Calculated properties

Sn-substituted Σ5 (310)[001] STGB (Ni site) of CsCl-type NiAl, boundary loaded with 1.29 solute atoms per nm² by r2SCAN (remark: not checked against measurements) => segregation energy from the same sort of site in bulk NiAl (negative if bound) (most stable site) -1.82 eV